DFT results

KLiSe2O7 [P-1]
functional: DFT (r2SCAN)
formation energy from the elements: -1.2 eV atom⁻¹

VMo4Si3 [I4/mcm]
functional: DFT (r2SCAN)
formation energy from the elements: -0.5 eV atom⁻¹